[HSE06 hybrid DFT] 3C-silicon carbide in #216, Cr_Si, total spin moment of 1 μB in the +1 charge state and 2 μB in the 0 charge state: configuration coordinate displacement ΔQ for the +1/0 transition = 0.58 amu^½ Å, largest atom displacement on changing charge state, +1/0 = 0.06 Å
[HSE06 ΔSCF on r²SCAN geometries] amorphous ternary oxide containing gallium and zinc in a mole ratio of 5 to 1, O atom (of those within 4 Å) whose 1s level changes most at an O vacancy holding one H (charge -1; with two electrons trapped on metals) (remark: not checked against measurements; a learned potential made the glass; without the cell's charged background, about 0.2 eV higher per unit of positive charge; some sites include a lasting rearrangement of the glass): O 1s BE shift vs. the defect-free film's O mean (average of 27 sites) = -0.48 eV, Eb(O 1s, lowest of 27 sites) − Eb(O 1s, defect-free film mean) = -1.65 eV, O 1s binding energy minus its mean over O atoms in the defect-free film, highest of 27 sites = 0.45 eV, average O 1s chemical shift for oxygen bonded to 2 Ga (4 sites, relative to the mean oxygen binding energy in the defect-free film) = -1.20 eV, O 1s core-level binding energy shift relative to the O average in the defect-free film, averaged over the 4 sites bonded to 2 Ga and 1 Zn = -0.69 eV, average O 1s chemical shift for oxygen bonded to 3 Ga (15 sites, relative to the mean oxygen binding energy in the defect-free film) = -0.31 eV
[BEEF-vdW on rev-vdW-DF2 geometries] clean rutile TiO2 (110) surface, ordered monolayer of the carboxylic acid C5H10O2 (R-COOH → RCOO* + H*, R = butyl, H* on a surface anion), 5.23 molecules/nm², 2 per cell (remark: not checked against measurements; sensitive to the slab's thickness; not every molecule is bonded to the surface; protons moved, so the layer isn't quite the equation's product): average reaction energy per adsorbate (uncoated surface and gas as reference, negative = favourable) = -1.18 eV
[r²SCAN molecular dynamics] O-modified Ru(10-10) (8.7 O nm⁻² added to the bare surface), recoil ejection of O from the surface, 0.92 nm² slab at 0 K, outermost O with 3 bonds to substrate Ru, launched at 6.022 eV along the outward normal, single run: restoring force F acting on the recoiling O atom at 6.59 fs = 4.55 eV/Å, restoring force F acting on the recoiling O atom at 14.89 fs = 2.71 eV/Å, restoring force F acting on the recoiling O atom at 25.74 fs = 1.78 eV/Å, restoring force F acting on the recoiling O atom at 39.44 fs = 0.95 eV/Å, restoring force F acting on the recoiling O atom at 61.82 fs = 0.31 eV/Å
[r²SCAN+rVV10//rev-vdW-DF2] Ru(CH3C(CH2)CH3)Cl3 adsorbed on Al/Ru-terminated RuAl(110) (remark: the same calculation in rev-vdW-DF2 missed its lab check; the slab's lower magnetic state isn't used): energy of formation from Ru(s), CH4(g), HCl(g) and H2(g) = -0.52 eV
[r2SCAN meta-GGA] amorphous In-Ga-Zn-O (In:Ga:Zn = 2:3:1), Ga atom (bonded to 5 O at 1.83 to 2.00 Å), pristine structure from quench run 6 (remark: such values missed their lab check; a learned potential made the glass): ⁷¹Ga quadrupole coupling C_Q (eQV_zz/h) = -10.7 MHz, asymmetry parameter η of the electric field gradient tensor = 0.20
[PBEsol on HSE06 geometries] θ-alumina, Hf_Al–Mg_Al, charge +1, spin 1/2, on the Al site with 6 O at a mean 1.93 Å and the Al site with 6 O at a mean 1.93 Å, about C1 symmetry, nucleus: Al with 4 O at 1.73 to 1.83 Å, 1.83 Å from the atom with the most spin (remark: HSE06, which gave the structure, may spread the hole too far): ²⁷Al nuclear quadrupole coupling constant (NQCC) = 7.92 MHz, spin density integrated over the atom's Voronoi cell = -0.002 electrons
[HSE06 + one-dimensional multiphonon theory] silicon (Si), C_Si–Cl_i, total magnetic moment 1 μB for q = 0 and 0 μB for q = -1, metastable configuration at q = -1 (remark: one charge would lose its carrier to a band; such values missed their lab check badly, and real capture can be far faster): electron capture cross section by direct multiphonon emission at 300 K for the defect in charge state 0 = 6.4e-16 cm², electron capture cross section by direct multiphonon emission at 150 K for the defect in charge state 0 = 8.9e-17 cm², electron capture cross section by direct multiphonon emission at 450 K for the defect in charge state 0 = 1.1e-15 cm², electron capture coefficient Cn at 300 K by direct multiphonon capture, initial charge state 0 = 1.3e-08 cm³/s, apparent activation energy for thermally activated electron capture, from σn(T) near 300 K, capture at charge 0 = 0.05 eV
[RPBE//r²SCAN+rVV10] bare TiO2-terminated tetragonal SrTiO3(001) after adsorption of 7.4 HF per nm², removal of one surface atom as H2O(g), in-plane supercell area: 1.21 nm2 (remark: not checked against measurements; a rebuilt layer, which a real surface needn't reach; an upper bound): lowest removal energy found among the sites, with any ligands supplied by the surface = 0.42 eV
[r²SCAN+rVV10//rev-vdW-DF2] SiH3 adsorbed on Si-terminated CoSi2(111) precovered with 3.4 ethylcyclopentadienyl (EtCp) per nm², periodic surface cell of 1.49 square nanometres (remark: the same calculation in rev-vdW-DF2 missed its lab check on clean surfaces; the surface itself rearranges; the layer has a lower arrangement that the search missed): E_f (vs. SiH4(g), H2(g)) = -0.44 eV
[r²SCAN on r²SCAN+rVV10 geometries] isolated slab with 6 metal-atom layers built from bulk ferroelectric Pca21 HfO2 in the (100) orientation, polar axis along c, 1×2 supercell, clean surfaces, 2 In substituting for Hf in the second cation layer, 1 O vacancy, both per 51 Å² supercell (remark: not checked against measurements): doping energy per In atom, bixbyite In2O3 source and m-HfO2 sink = 0.730 eV per In, vacuum-level offset of the doped film minus that of the undoped film (dopant-side face relative to the opposite face) = -0.38 eV
[PBEsol (partly with r²SCAN force constants) + T-matrix] beta-silicon nitride, Nb_Si, defect charge of +1 (remark: not checked against measurements; the defect's scattering is probably a little low; a charged defect's resonance can depend on the cell's size; this method makes the pure crystal's conductivity far too high): first (lowest) phonon-scattering resonance frequency, from phase shifts, whether sharp or broad = 4.2 THz
[ωB97M-V/SMD//B3LYP-D4] wet-etch step in which aqueous OH⁻ cleaves the SiC or SiCO model cluster SiF3-CH2Si(OH)3 at the Si-C bond, 3 additional explicit water molecules, 1 M etchant, associative mechanism (remark: this method missed its lab check): ΔGRC relative to isolated reactants (T = 25 °C) = -13.2 kJ mol⁻¹, Gibbs energy of the first transition state relative to the separated reactants (2 Si-O bonds form and H transfer, 25 °C) = 36.4 kJ/mol, Gibbs free energy of the intermediate (adduct) relative to the separated reactants at 25 °C = -21.5 kJ mol⁻¹, G_rel(TS2) at 25 °C (Si–C bond rupture and H transfer, separated reactants = 0) = 74.6 kJ mol⁻¹, Gibbs energy ΔG of the post-reactive complex relative to the reactants at infinite separation (25 °C) = -157.6 kJ mol⁻¹
[r²SCAN on r²SCAN+rVV10 geometries] amorphous Ta2O5 with 4.7 OH per nm², surface O atom (bonded to H and Ta, and to Ti of the adsorbate; 2.1 Å below the adsorbate-free surface's top heavy atom) beside the adsorbed product of the step O-H* + O-Ti(NMe2)3* → (O)2Ti(NMe2)2* + HNMe2 (earlier: Ti(NMe2)4 binds at O-H and loses NMe2 as HNMe2), coverage 0.79 per nm² (remark: one small patch, and a learned potential made the glass; the surface is metastable, as it has a lower form; the product may have lower forms): Bader charge on O in the ground state = -1.29 e, Bader charge on core-ionised O, counting the hole's positive charge = -0.81 e
[r2SCAN meta-GGA] polar orthorhombic (space group No. 29) Hf0.5Zr0.5O2 with Si on 3.12% of cation sites and uncompensated V_O on 3.12% of the O sublattice, zero external stress, single Zr16Hf15SiO62 SQS cell, concerted ferroelectric switching by O migration across the cation layers via Pbcm (remark: not checked against measurements): switching barrier Eb = 150.4 meV per formula unit, energy difference between the reversed and initial states at fixed dopant positions = 30.0 meV per formula unit, ferroelectric polarization Ps along c, half of the total reversal 2P_s = 70.0 μC/cm²
[r2SCAN meta-GGA] amorphous In-Ga-Zn-O (In:Ga:Zn = 5:1:6), O atom (bonded to 3 In and 1 Zn; 3.82 Å from the defect) at an O vacancy (charge 0; the missing O was bonded to 3 In; nearest metals In at 1.5 Å, In at 2.2 Å, In at 2.6 Å, In at 3.5 Å and Zn at 3.5 Å) (remark: such values missed their lab check; a learned potential made the glass; includes a lasting rearrangement of the glass): ¹⁷O quadrupole coupling C_Q (eQV_zz/h) = 3.16 MHz, asymmetry parameter η of the electric field gradient tensor = 0.78
[r2SCAN meta-GGA] additional N atom in a-Ta50N32O18, 2.01, 2.02 and 2.10 Å from nearby tantalum atoms, at the highest TS of one cell's lowest-barrier percolating path (remark: a learned potential made the glass; no mode is imaginary here, as the unstable one also moves the host): wavenumber of the lowest of three localised nitrogen modes in a rigid host = 265 cm^-1, intermediate of the three vibrational eigenfrequencies of the N atom in a static host = 536 cm^-1, N vib. freq. (highest of 3, fixed host) = 661 cm^-1
[r²SCAN molecular dynamics] hafnium oxide (HfO2), Hf PKA, baddeleyite-type P2_1/c (a < b < c, β = 99°), 7-fold coordinated by O, 192 atoms, T = 0 K, PKA direction [0.39 -0.19 -1], 57° from the direction toward a bonded neighbour, passing 1.2 Å from the O atom 3.5 Å ahead (remark: may be off, as a trajectory didn't conserve energy well): peak kinetic energy of the most energetic secondary recoil for a primary recoil of 42.8 eV = 5.3 eV
[ωB97M-V//ωB97X-D3(BJ)] an intermediate of the gas-phase ligand exchange Ir(acac)(cod) + SiH(CH3)3 → IrH(cod) + Si(CH3)3(OC(CH3)(CHC(CH3)(O))), singlet, whose only reacting bonds are the old Ir-O and the new Ir-H; acac: acetylacetonate, cod: 1,5-cyclooctadiene (remark: not checked against measurements): 298 K enthalpy referenced to the isolated reactants = -37.5 kJ mol⁻¹
[HSE06 ΔSCF on r²SCAN geometries] amorphous In-Ga-Zn-O (In:Ga:Zn = 2:1:3), O atom (of a hydroxyl; neighbours Zn at 2.01 Å (which has 4 O), Zn at 2.05 Å (4 O), In at 2.42 Å (5 O); H at 0.997 Å; 1.0 Å from the defect) at an O vacancy holding two H (charge +2; as one H on metal and a hydroxyl; the missing O was bonded to 2 In and 2 Zn; nearest metals In at 2.1 Å, In at 2.2 Å, Zn at 2.6 Å, Zn at 3.1 Å and Zn at 3.2 Å) (remark: a learned potential made the glass; without the cell's charged background, about 0.2 eV higher per unit of positive charge): O 1s chemical shift in binding energy, referenced to the average of all O sites in the defect-free film = 1.71 eV
[DFT-LDA] zinc blende ZnO with Ga on 12.5% of the cation sites and compensating vacancies on 6.25% of the cation sites, stress-free, one quasi-random Zn39Ga6O48 cell: cell length a = 4.487 Å
[r²SCAN+rVV10] H-free amorphous silicon oxycarbide with 9 at.% C (Si42C10O64 model), reaction Si-C + HCl → Si-Cl + H-C of one molecule with one Si-C bond, at one 1.88 Å bond picked for a low transition state, with the attacked Si bonded to 2 O and 2 C, and the leaving C to 4 Si at angles of 87°, 109° and 139° to the bond, at the transition state (remark: the glass is a bond-switching model): distance between the attacked Si and the leaving C = 2.26 Å, r(Si_attacked–Cl_molecule) = 2.63 Å, distance between the attacking molecule's chlorine and the transferring hydrogen = 1.81 Å, interatomic distance between the departing C and the migrating H = 1.18 Å
[r2SCAN meta-GGA] In2O3 in the amorphous phase, H atom (of a hydroxyl; nearest O at 0.978 and 1.97 Å; its O has In at 2.15 Å (which has 6 O), In at 2.20 Å (6 O), In at 2.29 Å (6 O)) at interstitial H (charge -1; as a hydroxyl; nearest metals In at 2.6 Å, In at 2.7 Å, In at 2.7 Å, In at 2.7 Å and In at 2.9 Å) (remark: such values missed their lab check, which had only other elements; a learned potential made the glass; it may ionize in a larger cell; metals trap two of the electrons, and in HSE06 such forms are almost never as stable as charge +1): ²H quadrupole coupling C_Q (eQV_zz/h) = 0.251 MHz, asymmetry parameter η of the electric field gradient tensor = 0.08
[rev-vdW-DF2] Ir(acac)(CO)2* → Ir(CO)2* + acac* on Ir(111) with 15.5 Zn per nm² preadsorbed, 1.61 nm² cell, acac: acetylacetonate (remark: this method missed its lab check on clean surfaces' barriers; DFT didn't follow the whole path): activation energy (Ea) relative to the adsorbed reactant state = 0.75 eV, apparent activation barrier, referenced to the gas-phase reactant = -0.12 eV